At the PET-OMAD-S (machine-learned potential) level, orthorhombic Al₂NbTi in Pmn2₁, orthorhombic shows a bulk modulus of 125 GPa.

According to r2SCAN meta-GGA, CsRbTl2Hg2S4 in P2 (+0.5% biaxial strain in the (001) plane) has a volume of 35.3 Å³/atom.